With r²SCAN, we obtain for a Co3Mg gate on a-HfSiO4 (remark: a learned potential made the glass; this method failed a lab check: effective work function on HfO₂) an effective work function of 3.848 eV.
With r²SCAN, we obtain for a crystalline MoAlN2 gate on a-Al2O3 (remark: a learned potential made the glass; this method failed its lab check) an effective work function of 3.394 eV.